First-principles data

Task: estimate the DFT (PBEsol) result for neutral antisite Sc on the Mg sublattice (Sc_Mg) in Mg1 Pd6 Sc1 in #123 (32-atom cell, μi = μi(pure element)).
Answer: defect formation energy -1.65 eV